r2SCAN+D3(BJ) predicts that orthorhombic Cu$_{2}$SeCl$_{2}$ (Pmmm) has a density of states N(E) averaged over approximately E$_{F}$ ± 0.2 eV of 0.755 states/eV per atom.
DFT (PBE) predicts that orthorhombic titanium hafnium silicide Ti$_{3}$HfSi$_{4}$ (Pmmm) has a density of states N(E) averaged over approximately E$_{F}$ ± 0.2 eV of 0.581 states/eV per atom.
DFT-LDA gives tetragonal strontium titanium ruthenium oxide Sr$_{2}$TiRuO$_{6}$ (P4/mmm) ((001) biaxial strain, ε = +3%) a density of states N(E) averaged over approximately E$_{F}$ ± 0.2 eV of 0.337 states/eV per atom.
DFT (PBE) gives PdNiSi2 (P21) (-0.5% biaxial strain in the (010) plane) a density of states N(E) averaged over approximately E$_{F}$ ± 0.2 eV of 0.310 states/eV per atom, an energy relative to the unstrained structure of 0.109 meV atom⁻¹ and a mean in-plane stress σ$_{∥}$ (positive = tensile) of -0.440 GPa.
PW91 predicts that rhombohedral sodium cadmium oxide NaCdO$_{2}$ (R$\bar{3}$m) has a density of states N(E) averaged over approximately E$_{F}$ ± 0.2 eV of 1.373 states/eV per atom and a mean magnitude of the group velocity on the Fermi surface of 1.155 10⁵ m/s.
DFT-LDA predicts that Au2Ga (P63/mmc) has a density of states N(E) averaged over approximately E$_{F}$ ± 0.2 eV of 0.316 states/eV per atom.
DFT-LDA gives orthorhombic intermetallic SrPb (Cmcm) a density of states N(E) averaged over approximately E$_{F}$ ± 0.2 eV of 0.447 states/eV per atom.
DFT (PBE) predicts that orthorhombic intermetallic VCoAg (Imm2) (biaxially strained by +3% in the (001) plane, cell otherwise fixed) (remark: doubtful) has a density of states N(E) averaged over approximately E$_{F}$ ± 0.2 eV of 0.976 states/eV per atom, a mean magnitude of the group velocity on the Fermi surface of 1.818 10⁵ m/s, an energy relative to the unstrained structure of 26.40 meV atom⁻¹ and a mean in-plane stress σ$_{∥}$ (positive = tensile) of 9.598 GPa.
rVV10 gives hexagonal zirconium selenide ZrSe$_{2}$ (P6$_{3}$/mmc) (remark: doubtful) a density of states N(E) averaged over approximately E$_{F}$ ± 0.2 eV of 0.229 states/eV per atom.
DFT (PBEsol) gives IrCo2Ag (P4/mmm) a density of states N(E) averaged over approximately E$_{F}$ ± 0.2 eV of 1.183 states/eV per atom, a mean magnitude of the group velocity on the Fermi surface of 3.222 10⁵ m/s, a spin polarization around the Fermi energy of -53.15 % and a max. atomic spin moment m$_{s}$ of 1.827 μ_B.
DFT (PBEsol) predicts that trigonal SnSi$_{3}$Ge$_{4}$ (P3m1) has a density of states N(E) averaged over approximately E$_{F}$ ± 0.2 eV of 0.047 states/eV per atom.
PW91 predicts that FeCoNi2 (Cmmm) (on the lattice of FeCoPt2) has a density of states N(E) averaged over approximately E$_{F}$ ± 0.2 eV of 0.993 states/eV per atom, a mean magnitude of the group velocity on the Fermi surface of 2.801 10⁵ m/s, a spin polarization around the Fermi energy of -64.93 % and a max. atomic spin moment m$_{s}$ of 3.003 μ_B.
DFT (PBEsol) gives Ni4SiGe3 (Pm) a density of states N(E) averaged over approximately E$_{F}$ ± 0.2 eV of 0.296 states/eV per atom.
DFT (PBEsol) gives NiZnSb (F-43m) (+1.5% uniaxial strain along [111], other dimensions held) a density of states N(E) averaged over approximately E$_{F}$ ± 0.2 eV of 0.379 states/eV per atom, a mean magnitude of the group velocity on the Fermi surface of 8.316 10⁵ m/s, an energy relative to the unstrained structure of 1.774 meV atom⁻¹ and an axial stress under uniaxial loading (tensile positive) of 2.411 GPa.
rev-vdW-DF2 gives trigonal titanium platinum selenide TiPt$_{2}$Se$_{6}$ (P$\bar{3}$m1) a density of states N(E) averaged over approximately E$_{F}$ ± 0.2 eV of 0.266 states/eV per atom.
optB88-vdW gives tetragonal TaSbSe$_{5}$ (I4mm) a density of states N(E) averaged over approximately E$_{F}$ ± 0.2 eV of 0.438 states/eV per atom.
DFT (PBE) predicts that trigonal lead germanide PbGe$_{7}$ (P3m1) has a density of states N(E) averaged over approximately E$_{F}$ ± 0.2 eV of 0.140 states/eV per atom.
DFT (PBEsol) gives orthorhombic zirconium niobium chromium nitride ZrNbCrN$_{3}$ (Imm2) ((001) biaxial strain, ε = -2.25%) a density of states N(E) averaged over approximately E$_{F}$ ± 0.2 eV of 0.454 states/eV per atom, a spin polarization around the Fermi energy of 6.10 %, a max. atomic spin moment m$_{s}$ of 2.197 μ_B, an energy relative to the unstrained structure of 18.11 meV atom⁻¹ and a mean in-plane stress σ$_{∥}$ (positive = tensile) of -12.46 GPa.
revPBE predicts that tetragonal intermetallic CoCuAl$_{2}$ (P4/mmm) has a density of states N(E) averaged over approximately E$_{F}$ ± 0.2 eV of 0.314 states/eV per atom, a mean magnitude of the group velocity on the Fermi surface of 6.563 10⁵ m/s, a spin polarization around the Fermi energy of 9.49 % and a max. atomic spin moment m$_{s}$ of 0.595 μ_B.
DFT (PBEsol) gives orthorhombic intermetallic Cu$_{2}$Al$_{3}$ (Immm) (uniaxially strained by -0.8% along [100]) a density of states N(E) averaged over approximately E$_{F}$ ± 0.2 eV of 0.351 states/eV per atom, an energy relative to the unstrained structure of 0.313 meV atom⁻¹ and an axial stress under uniaxial loading (tensile positive) of -0.566 GPa.
DFT-LDA gives hexagonal Ta$_{4}$AlGeC$_{2}$ (P$\bar{6}$m2) a density of states N(E) averaged over approximately E$_{F}$ ± 0.2 eV of 0.350 states/eV per atom.
MS2 predicts that a 2D slab of tantalum sulfide TaS$_{2}$ (in-plane strain: -2%, biaxial) has a density of states N(E) averaged over approximately E$_{F}$ ± 0.2 eV of 0.718 states/eV per atom, an energy relative to the unstrained structure of 14.28 meV atom⁻¹ and a mean in-plane 2D stress (positive = tensile) of -3.644 N/m.
DFT (PBEsol) predicts that RuCo2Ni (P4/mmm) has a density of states N(E) averaged over approximately E$_{F}$ ± 0.2 eV of 1.398 states/eV per atom, a mean magnitude of the group velocity on the Fermi surface of 2.890 10⁵ m/s, a spin polarization around the Fermi energy of 4.34 % and a max. atomic spin moment m$_{s}$ of 1.201 μ_B.
r2SCAN meta-GGA predicts that LuAg2In (Fm-3m) has a density of states N(E) averaged over approximately E$_{F}$ ± 0.2 eV of 0.325 states/eV per atom and a mean magnitude of the group velocity on the Fermi surface of 8.091 10⁵ m/s.